gas-phase dissociation Ta(tBu)F4 → Ta(tBu)F3 + F | B2GP-PLYP-D3(BJ)//ωB97X-D3(BJ) (remark: not checked against measurements) | bond dissociation energy at 0 K 6.13 eV
gas-phase dissociation Ni(CO)2(thf) → Ni(CO)2 + THF, thf: tetrahydrofuran | B2GP-PLYP-D3(BJ)//ωB97X-D3(BJ) (remark: not checked against measurements) | bond dissociation energy at 0 K 1.13 eV
gas-phase dissociation SiMeBr3 → SiBr3 + CH3 | PBE0-D3(BJ)//ωB97X-D3(BJ) (remark: not checked against measurements) | bond dissociation energy at 0 K 3.69 eV
gas-phase dissociation (SiMeCl2)2 → SiMeCl2 + SiMeCl2, parent molecule: 1,1,2,2-tetrachloro-1,2-dimethyldisilane | CCSD(T)//ωB97X-D3(BJ) (remark: not checked against measurements) | bond dissociation energy at 0 K 3.43 eV
the gas-phase dissociation InBrI → InI + Br | ωB97M-V//ωB97X-D3(BJ) (remark: not checked against measurements) | bond dissociation energy at 0 K 1.49 eV
gas-phase dissociation GeMe2(CF3) → GeMe2 + CF3 | r2SCAN-D4//ωB97X-D3(BJ) (remark: not checked against measurements; a structure keeps a stray imaginary mode) | bond dissociation energy at 0 K 2.14 eV
gas-phase dissociation WOCl4(NCMe) → WOCl3(NCMe) + Cl, NCMe: acetonitrile | PBE0-D3(BJ)//ωB97X-D3(BJ) (remark: not checked against measurements) | bond dissociation energy at 0 K 2.52 eV
gas-phase dissociation WF5(NEt2) → WF4(NEt2) + F | PBE0-D3(BJ)//ωB97X-D3(BJ) (remark: not checked against measurements) | bond dissociation energy at 0 K 4.39 eV
dissociation of Al(SiH3)Cl into Al(SiH3) and Cl in the gas phase | CCSD(T)//ωB97X-D3(BJ) (remark: not checked against measurements) | bond dissociation energy at 0 K 3.73 eV
dissociation of SbO2Cl into SbO2 and Cl in the gas phase | CCSD(T)//ωB97X-D3(BJ) (remark: not checked against measurements) | bond dissociation energy at 0 K 2.68 eV
the gas-phase dissociation GaEt3 → GaEt2 + C2H5 | B2GP-PLYP-D3(BJ)//ωB97X-D3(BJ) (remark: not checked against measurements) | bond dissociation energy at 0 K 2.96 eV
the gas-phase dissociation VO(OMe) → V(OMe) + O | B2GP-PLYP-D3(BJ)//ωB97X-D3(BJ) (remark: not checked against measurements) | bond dissociation energy at 0 K 6.70 eV
gas-phase dissociation SnEt3Cl → SnEt2Cl + C2H5 | PBE0-D3(BJ)//ωB97X-D3(BJ) (remark: not checked against measurements) | bond dissociation energy at 0 K 2.61 eV
Ru(C2H4)(CO)3(g) dissociating to Ru(CO)3(g) and C2H4(g) | ωB97M-V//ωB97X-D3(BJ) (remark: not checked against measurements) | bond dissociation energy at 0 K 1.44 eV
the gas-phase dissociation CrOBr → CrO + Br | B2GP-PLYP-D3(BJ)//ωB97X-D3(BJ) (remark: not checked against measurements; spin-contaminated) | bond dissociation energy at 0 K 3.82 eV
gas-phase dissociation AsPhCl2 → AsPhCl + Cl | B2GP-PLYP-D3(BJ)//ωB97X-D3(BJ) (remark: not checked against measurements) | bond dissociation energy at 0 K 3.21 eV